Calculated properties

amorphous phase of In-Ga-Zn-O with 3:2:1 cation stoichiometry, O atom (bonded to 2 In and 2 Zn at 1.93 to 2.29 Å) (the lower in coupling of 2 such), defect-free, quenched sample 7 by LAK on r2SCAN geometries (remark: such values missed their lab check; a learned potential made the glass; the sign means little, as η is near 1) -> quadrupole coupling C_Q of ¹⁷O -2.30 MHz
a-Ga-Zn-O (cation ratio Ga:Zn = 5:1), O atom (bonded to 3 Ga; 3.68 Å from the defect) at interstitial H (charge +1; as a hydroxyl; nearest metals Ga at 2.4 Å, Zn at 2.5 Å, Ga at 3.0 Å, Ga at 3.1 Å and Ga at 3.2 Å) by LAK on r2SCAN geometries (remark: such values missed their lab check; a learned potential made the glass) -> quadrupole coupling C_Q of ¹⁷O 3.52 MHz
a-Ga-Zn-O (cation ratio Ga:Zn = 1:1), O atom (bonded to 1 Ga and 3 Zn; to 1 Ga and 2 Zn without the defect; 3.88 Å from the defect) at an O vacancy holding one H (charge -1; as H on metal; the missing O was bonded to 2 Ga and 1 Zn; nearest metals Ga at 1.7 Å, Ga at 2.0 Å, Zn at 2.2 Å, Ga at 3.6 Å and Ga at 3.6 Å) by HSE06 on r2SCAN geometries (remark: such values missed their lab check; a learned potential made the glass; metals trap two of the electrons) -> quadrupole coupling C_Q of ¹⁷O 2.80 MHz
amorphous In-Ga-Zn oxide (In:Ga:Zn = 2:3:1), O atom (neighbours Ga at 1.83 Å (which has 4 O), Ga at 1.87 Å (4 O), In at 2.20 Å (6 O); 3.54 Å from the defect) at interstitial H (charge -1; as H on metal; nearest metals Zn at 1.6 Å, Zn at 1.8 Å, In at 2.6 Å, Ga at 3.1 Å and Ga at 3.4 Å) by HSE06 on r2SCAN geometries (remark: such values missed their lab check; a learned potential made the glass; usually not the lowest form at this charge; includes a lasting rearrangement of the glass) -> quadrupole coupling C_Q of ¹⁷O 4.25 MHz, field-gradient asymmetry η 0.85